With MACE-MPA-0+D3(BJ) (machine-learned potential), we obtain for ordered NaTa$_{0.5}$Nb$_{0.5}$O$_{3}$ (R3, No. 146) an atomic volume of 13.0 Å³/atom. Calculations on ordered Cd$_{0.25}$Zn$_{0.75}$S$_{0.5}$Te$_{0.5}$ (Cmm2, No. 35) (uniaxial [001] strain of +1.5%) with DFT (r2SCAN) yield an a of 8.230 Å, a unit cell dimension b of 8.331 Å, a unit-cell edge length c of 5.920 Å, a mass density of 5.137 g/cm^3, an avg. NN distance r$_{NN}$ of 2.473 Å and a minimum distance from S to its nearest neighbors of 2.389 Å.